* hexagonal MoN (space group P63/mmc, no. 194), neutral molybdenum vacancy (site 2 of 2), 32-atom supercell: PBEsol average DOS within approximately ±0.4 eV of the Fermi level 0.394 states/eV per atom
* MoPdRh7 (space group Imm2): optB88-vdW calculated E_g 0.00 eV
* Hf5ZnSb3 (space group P63/mcm), neutral Hf vacancy (7-fold site), 36-atom cell: optPBE-vdW average DOS within approximately ±0.4 eV of the Fermi level 0.518 states/eV per atom
* rhombohedral O6ScV3 (space group R3, no. 146): r²SCAN ρ 4.655 g/cm^3, average distance from each atom to its closest neighbor 1.988 angstrom, lattice parameter along the a axis 5.093 angstrom, cell length c 14.00 angstrom, V–neighbour distance averaged over the 6 closest atoms 2.027 angstrom, Sc–neighbour distance averaged over the 6 closest atoms 2.124 angstrom
* Zr2AlN (space group R-3m): r2SCAN+rVV10 average volume per atom 16.3 A^3/atom
* CsAlTe2 (space group C2/c), (100) surface, 11.1 Å film: HSE06 electron affinity (EA) 2.48 eV
* monoclinic HfO4V (space group P2/c, no. 13), (010) face, 15.3 Å thick film: HSE06 average distance from each atom to its closest neighbor 1.872 angstrom, geometric slab thickness excluding atomic radii 14.62 angstrom, shortest nearest-neighbor distance 1.765 angstrom
* BeTe3Zn2, thin (100)-oriented layer, thickness ≈ 8 Å, indexed as {110} in the underlying cubic cell, S substituted for the outermost Te: HISS electron affinity (EA) 3.42 eV